DFT results

K5Li2Te2 (P4/nmm), compare: mixture / GGA-PBEsol / GGA-PBEsol bandgap E_g: 0.00 eV
YTaPt2Sn2 (I-42d), compare: mixture / GGA-PBEsol / GGA-PBEsol bandgap E_g: 1.13 eV